First-principles data

formula & space group & theory & main component V$_{zz}$ of the EFG tensor at Nb [×10²¹ V/m²] & asymmetry parameter of the electric field gradient at Nb & absolute value of the nuclear quadrupole coupling constant of niobium [MHz] & position of the highest-frequency peak in the niobium NQR spectrum [MHz] \\
\hline
Nb$_{2}$AuSe$_{6}$ & #12 & r2SCAN+rVV10 & 5.06 & 0.60 & 39.2 & 6.33 \\